First-principles data

formula & space group & system & functional & remark & result \\
\hline
interstitial F in amorphous In-Zn-O with an In/Zn atomic ratio of 2/1 & - & fluoride site at q = -1, bond lengths F–Zn 2.01 Å and F–In 2.24 Å, E$_F$ at the CBM, referenced to ½F$_2$ & r2SCAN & a learned potential made the glass; not checked against measurements; one site in one model & charged-state formation energy (q = -1) -3.47 eV \\
an N vacancy near the interface of SiO2 on GaN(1-100) & - & 6.2 Å into the GaN from interface 2, at a site bonded to 4 Ga & HSE06 & one site in one model; this method missed its lab check & thermodynamic transition level ε(+1/0) relative to the valence band maximum of amorphous SiO$_2$ 4.29 eV; energy from the +1/0 transition level up to the amorphous SiO$_2$ CBM 3.18 eV; ε(0/-1) − E$_{VBM}$, GaN 3.15 eV; (0/-1) charge transition level below the CBM of GaN 0.06 eV; thermodynamic transition level ε(0/-1) relative to the valence band maximum of amorphous SiO$_2$ 4.42 eV; energy from the 0/-1 transition level up to the amorphous SiO$_2$ CBM 3.05 eV \\
alpha-Si$_3$N$_4$ & P31c, trigonal & nitrogen-site boron, 2a site, CN = 3 (Si), d$_{avg}$ = 1.73 Å & r2SCAN & the spin is unsure & number of unpaired spins in charge state +2 2; number of unpaired spins in charge state +1 1; number of unpaired spins in charge state 0 0.0; number of unpaired spins in charge state -1 1; number of unpaired spins in charge state -2 0.0; local magnetic moment on the B atom in charge state +2, within its PAW sphere 0.47 μB \\
single Co adatom on a free-standing pristine 1H-MoSe$_2$ monolayer & - & at the relaxed adatom position & r²SCAN+rVV10 & - & net Bader charge of Co 0.39 e; Hirshfeld magnetic moment of Co 1.28 μB; net magnetic moment (spin) 1 μB; shortest cobalt–selenium distance 2.21 Å; shortest cobalt–molybdenum distance 2.58 Å \\
gas-phase reaction La(hfac)3 + H2O → La(OH)(hfac)2 + Hhfac & - & hfac: hexafluoroacetylacetonato & r²SCAN-D4//PBE0-D3(BJ) & not checked against measurements & ΔH_298K for the reaction 90.7 kJ mol⁻¹ \\
2×1-reconstructed clean Ge(001) & - & reaction Si2H6(g) → Si2H5* + H* (dissociative adsorption; Si2H5 goes to the Ge atom and H to the Ga atom) at the two atoms of one dimer (bare Ge and bare Ga), 2.56 nm² simulation cell & transition-state theory on RPBE//r²SCAN+rVV10 & r2SCAN+rVV10 missed its lab check on barriers & log rate (base 10, s⁻¹ per free site) with the gas at 1 Torr as the initial state, at 300 °C -6.0; log rate (base 10, s⁻¹ per free site) with the gas at 1 Torr as the initial state, at 400 °C -4.8; log rate (base 10, s⁻¹ per free site) with the gas at 1 Torr as the initial state, at 500 °C -3.9 \\
interstitial Zn atom in Si-rich hydrogenated amorphous silicon nitride (a-SiN:H) containing 13 at.% H & - & in charge state 0, mean value across supercells & DD-PBE0 on r²SCAN geometries & not checked against measurements; the glass is a bond-switching model & barrier to diffuse 10 Å from its lowest-energy site 2.28 eV \\
an isolated pair of neutral Cs and Pb atoms & - & lowest electronic state found, classical scattering by the repulsive part of the potential, Pb striking Cs at rest, by laboratory energy & scalar-relativistic r²SCAN & not checked against measurements & cross-section for nuclear stopping at an energy of 256 eV 797 eV Å²; cross-section for nuclear stopping at an energy of 768 eV 1520 eV Å²; cross-section for nuclear stopping at an energy of 2559 eV 2910 eV Å²; cross-section for nuclear stopping at an energy of 7677 eV 4850 eV Å² \\
bare monoclinic-phase HfO$_2$ ($\bar{1}$11) substrate & - & C atom (in C5H7O2; bonded to O and 2 C; one of 2 alike) of reacted acetylacetone (enol) (split into C5H7O2 (on Hf) and H (on O)), surface coverage 0.76 nm⁻² & HSE06 ΔSCF on r²SCAN+rVV10 geometries & not checked against measurements; other products may be lower; less sure, as electrons probably drifted into a level that the hole pulls down & C 1s core-level shift relative to C bonded to O and 2 C in gas-phase Hacac (heavy-atom neighbors at 1.31, 1.38 and 1.49 Å) -0.49 eV \\
amorphous indium gallium oxide (1:1 In:Ga) with one O replaced by N & - & O site, originally CN = 3 with r(O–Ga) = 1.88, 1.93 Å and r(O–In) = 2.17 Å & DD-PBE0 & a learned potential made the glass; not checked against measurements, and a related check on crystals missed; one site in one model & transition level (+1/-1) below E$_c$ 1.01 eV; transition level (+1/-1) above E$_v$ 2.77 eV \\
aqueous Ge(OH)$_3$-F + H2O reaction (Ge-F cleavage) & - & associative route in pure H₂O, 3 explicit waters in addition to the reactants & r²SCAN-D4/SMD//B3LYP-D4 & this method missed its lab check; in ωB97M-V/SMD it lies below a neighboring minimum, so is no barrier from that side & Gibbs free energy of the second transition state (H transfer) relative to the separated reactants at 25 °C -5.2 kJ mol⁻¹ \\
loss of one H atom from adsorbed CH$_2$CHC to the surface, forming CHCHC* and H*, on Si-terminated Mo$_3$Si(110) & - & - & optB88-vdW//rev-vdW-DF2 & the same calculation in rev-vdW-DF2 missed its lab check & barrier height from the adsorbed reactant to the transition state 0.86 eV \\
gas-phase EI fragmentation OsOF$_3$ + e⁻ → [OsOF$_2$]⁺ + F + 2e⁻ & - & - & ωB97M-V//ωB97X-D3(BJ) & not checked against measurements & thermodynamic threshold energy at 0 K 13.41 eV \\
gaseous BCl3(PMe3) & - & name: trichloro(trimethylphosphine)boron & ωB97X-D3(BJ) & - & distance from central B to ligand Cl 1.838 Å; boron–phosphorus distance 1.948 Å; ∠Cl–B–Cl 113 degrees; θ(Cl–B–P) 106 degrees \\
gas-phase reaction PEt3 + NH3 → PEt2(NH2) + C2H6 & - & - & r²SCAN-D4//PBE0-D3(BJ) & not checked against measurements; the barrier from the reactants' complex may be much higher & H$_{TS}$ − ΣH(separated reactants) at 298 K, one step 271.7 kJ mol⁻¹ \\
C54 TiSi2(001) roughened by 0.25 monolayer of its own atoms on random lattice sites & - & mean of 2 samples, 157 Å² surface cell, with a the shortest axis and c the longest & PBEsol + Boltzmann transport & the same calculation in r2SCAN missed its lab check on pure metals; the bare face reconstructs in this cell; a lower electronic state was found but not used & diffuse scattering fraction 1 - p (0 for specular scattering) 0.731; direction-averaged (ρ − ρ$_{bulk}$)·d per surface of a thick film 12.06 μΩ cm nm; (ρ − ρ$_{bulk}$)·d per surface of a thick film, current parallel to [100] 13.22 μΩ cm nm; (ρ − ρ$_{bulk}$)·d per surface of a thick film, current parallel to [010] 10.90 μΩ cm nm \\